{"formula": "Ge2P2Se6", "sg": "No. 148", "xc": "r²SCAN+rVV10", "mean atomic volume [A^3/atom]": 25.0}
{"formula": "Ni8Al2P", "sg": "No. 139", "case": "(118) surface, NM calculation", "xc": "r²SCAN", "surface energy γ [J/m2]": 2.14}